At the r2SCAN level, an In atom (neighbours O at 2.01, 2.07, 2.12, 2.18 and 2.44 Å; nearest metal Zn at 3.00 Å; 4.78 Å from the defect) at an O vacancy (charge +1; the missing O was bonded to 2 In and 1 Zn; nearest metals In at 1.9 Å, In at 2.2 Å, Zn at 2.5 Å, Ga at 3.4 Å and Ga at 3.6 Å) in amorphous InGaZnO4 (remark: a learned potential made the glass; this form is never the stable one in HSE06) shows a l = 0 component of the spin population in the atom's PAW augmentation sphere of 0.001 electrons, a p-orbital spin population in the atom's PAW sphere of 0.000 electrons and a n$_{d}$↑ − n$_{d}$↓ in the atom's PAW sphere of 0.000 electrons.